With r2SCAN meta-GGA, we obtain for orthorhombic TaAlGe (F222) an E_f of -0.26 eV atom⁻¹.

Calculations on Hf3C2 (Fddd) with r2SCAN meta-GGA yield an E_f of -0.93 eV atom⁻¹.